First-principles data

* La-Y-In compound LaY₆In [#123]: DFT-r2SCAN colour CIELAB (L*) 78, colour CIELAB (a*) 1, colour CIELAB (b*) 3, colour CIELAB (C*) 3
* Pd₂GeSb [#26]: DFT-r2SCAN reflectance (450 nm) 56 %, reflectance (550 nm) 57 %, reflectance (633 nm) 59 %, reflectance (650 nm) 59 %
* Mg-Ga-Sn compound MgGa₂Sn₂ [#127]: DFT-r2SCAN calculated band gap 0.0 eV
* scandium gallium arsenide (Sc₅Ga₂As₂) [#64]: DFT-r2SCAN quadrupole coupling size (As) 10.1 MHz, highest NQR line (As) 5.18 MHz